Computed values

DFT (PBEsol) gives substitutional Na on the Sr site in Ga₄Ir₂RuSr in R3̄m (1 in 4) an electronic DOS in a window of about ±0.4 eV centered on the Fermi energy of 0.415 states/eV per atom.
PBEsol+DMFT gives Al substituting for Cr (site 2 of 2) in Cu2Cr3TaS8 in P2/m (1 in 6) (remark: not the ground state) a highest long-lived on-site d-electron moment in the paramagnetic (PM) phase of 2.983 μB and a max. instantaneous d moment of 3.236 μB.
GAM predicts that Zn₄HgSTe₄ in I4̄ has a calculated energy gap of 0.66 eV.
AM05 gives substitutional Sb on the Bi site in BiLi₆KO₆ in R3̄m (1 in 4) (remark: doubtful: it includes the strain energy of another functional's geometry) an energy of substitution of -1.98 eV.
HSE06 hybrid DFT predicts that the (100) facet of ZrLaAs in P4/nmm (10.4 Å film) (remark: doubtful: it includes the strain energy of another functional's geometry) has a surface formation energy of 1.31 J/m².
TM predicts that NbV4Fe5 in P4/mmm (remark: doubtful) has an electronic DOS in a window of about ±0.4 eV centered on the Fermi energy of 1.075 states/eV per atom, a spin polarisation of the electronic states near the Fermi level of 36.92 % and a largest on-site spin moment of 1.615 μB.
DFT (PBEsol) predicts that Al₄CdAs₂P₂S in Pm has an onset of the high-absorption region (α ≥ 10/μm) of 2.898 eV, a reflectance at 589 nm of 30.24 %, an index of refraction at 589 nm of 3.443, an extinction coefficient κ (λ = 589 nm) of 0.050, an index of refraction at 193 nm of 1.409 and an extinction coefficient κ (λ = 193 nm) of 2.500.
rVV10 predicts that the (100) facet of NiCaAsN in P4/nmm (3.7 Å film) has a workfunction of 3.45 eV.
HSE06 hybrid DFT predicts that the (010) facet of MnInF₃ in Ama2 (13.5 Å film) (remark: not the ground state) has an electron affinity (EA) of 2.28 eV.
HSE06+D3(BJ) gives Hg substituting for Sb in paraelectric SbSI in Pnma (1 in 8) (remark: doubtful: the run may have ended in a false, metastable or unconverged electronic or spin state) an energy of substitution of 2.02 eV.
optPBE-vdW gives Sr4Cu3NiGe2Si2 in Fmm2 a V/N of 22.3 Å3/atom.
HSE06 hybrid DFT predicts that a neutral Y vacancy (next to 1 Au and 2 Ge) in AuY₈Ge₅ in I4̄ (28-atom cell, from the pure elements) (remark: doubtful: it includes the strain energy of another functional's geometry) has an energy of formation of 2.68 eV.
r2SCAN meta-GGA gives substitutional Pt on the Al site in L21 AlRu₂Nb (1 in 8) a lattice parameter along the a axis of 6.161 Å, a mean dopant–neighbour distance over the 8 closest atoms of 2.737 Å and a volumetric strain based on volume per atom of 0.345 %.
OFR2 gives NbTa₂Te₄ in Pm (remark: doubtful: it includes the strain energy of another functional's geometry) a Nb₃Te₄–Ta₃Te₄ mixing energy (P63/m endmembers as reference) of -1.635 meV atom⁻¹.
vdW-DF2 predicts that MgZn2CdSSeTe2 in P1 (remark: doubtful: it includes the strain energy of another functional's geometry) has an E_f of -0.75 eV per atom.
HSE06 hybrid DFT predicts that the (010) facet of Bi₃ScO₆ in P2₁/c (9.2 Å film) has an electron affinity (EA) of 2.75 eV.
DFT (PBEsol) gives CdHg4S5 in Cm a VRH shear modulus G of 16.12 GPa, a Hill-averaged Young's modulus of 44.41 GPa, a Hill-averaged Poisson ratio of 0.378, a polycrystalline P-wave velocity of 3.404 km s⁻¹, an aggregate shear-wave velocity V_S of 1.509 km s⁻¹ and an elastic Debye temperature θ_D of 172.9 K.
HSE06 hybrid DFT predicts that substitutional Al on the Pb site in PbCdNa₂O₄ in P2/m (1 in 4) (remark: doubtful) has a calculated largest energy gap near the Fermi level of 1.306 eV.
TM predicts that a thin (101̄0)-oriented layer of AlGa₂Pd₂ (about 11 Å thick (on the ordered crystal's own axes)) has a workfunction of 4.63 eV.
HSE06 hybrid DFT predicts that the (112̄0) facet of Zn₂Au₂YSr in P3̄m1 (4.5 Å film) has a workfunction of 3.53 eV.
DFT (PBEsol) predicts that the (010) facet of ZnSr₂GeN in P2₁/m (5.6 Å film) has a calculated energy gap of 0.00 eV.
r2SCAN meta-GGA gives the (110) facet of L21 InNi₂Zr (8.8 Å film) an electronic DOS in a window of about ±0.2 eV centered on the Fermi energy of 0.665 states/eV per atom.
DFT (PBEsol) gives S substituting for O in Rb3WO3F3 in R3 (1 in 9) an energy of substitution of 2.55 eV.
TM predicts that Ru₂V₅ in C2/m has an electronic DOS in a window of about ±0.2 eV centered on the Fermi energy of 0.651 states/eV per atom.